## MgPSe2Br (C2/m)
r2SCAN results
mean P-site bond distance (CN = 5): 2.696 Å